DFT results

r2SCAN + dilute-defect thermodynamics predicts that HfSi (Pnma) (Hf excess of 0.2 at.%) (remark: this method missed its lab check on diffusion in compounds; a lower path may exist) has a c-axis effective activation energy for diffusion mediated by Hf vacancies at 300 °C, E_f + E_m of 8.40 eV, an effective activation energy for diffusion along c via the Si antisite-vacancy pair at 300 °C (formation + migration) of 14.67 eV, an effective activation energy for divacancy-mediated diffusion along the c axis at 300 °C (formation + migration) of 6.10 eV and an effective diffusion activation energy, interstitial Hf, c direction, 300 °C, including formation and migration contributions of 7.74 eV.